Ba$_{7}$YAu$_{2}$Ga$_{2}$ (space group I4/mmm, No. 139), close pair; PBEsol; N(E) within ~0.4 eV of E$_{F}$ 0.980 states/eV per atom
sellaite (MgF$_{2}$), (101) slab, 12.8 Å film; TM; electron affinity χ 2.40 eV